Simulation summary

With PBE, we obtain for the thallium(0001) surface (P6<sub>3</sub>/mmc) (5.6 Å film) a DOS near E<sub>F</sub> (about ±0.2 eV) of 0.947 states/eV per atom. In the lab, SiC (P63mc) shows a band gap of 3.2 eV (4H, 298 K). With HSEsol, we obtain for 4H-silicon carbide a calculated VBM–CBM gap of 3.07 eV. With PBE, we obtain for neutral interstitial Sn (Sn<sub>i</sub>) in Sn<sub>4</sub>S<sub>5</sub>Se<sub>3</sub> (Cm) (24-atom cell, from the pure elements) (remark: doubtful: it includes the strain energy of another functional's geometry) an E<sub>f</sub> of 0.16 eV. With PBE, we obtain for a (010) thin film of nickel germanide (about 10 Å thick, with Co for the outermost Ni) an avg. NN distance r<sub>NN</sub> of 2.378 Å, a thickness d from the bottommost to the topmost atom of 8.344 Å and a distance from a substituted site to the nearest host atom in the film of 2.328 Å.